Compound  Space group  Case  Theory  Remark  Result
La2CuSn4  Pm  -  DFT (PBEsol)  doubtful: a label or description may not fit the structure that was computed  cell length c 9.319 Å
cubic YGaF$_{6}$  Fm$\bar{3}$m, cubic  (001) facet, 12.2 Å film  r2SCAN+D3(BJ)-ATM  -  CBM depth below vacuum 2.87 eV